DFT results

At the r2SCAN meta-GGA level, the neutral Pb vacancy (V_Pb) (next to 1 S) in Pb4SSeTe2 (space group Pm, No. 6) (supercell size: 32 atoms) (remark: doubtful: the result may have an error that comes from the set-up or the analysis) shows a mean radial shift ⟨Δr⟩ of the defect's first neighbours (negative if inward) of 0.361 angstrom.

At the DFT-LDA level, CuNiTe4 (space group P2/m, No. 10) shows a density of states within about 0.4 eV of the Fermi energy of 0.562 states/eV per atom.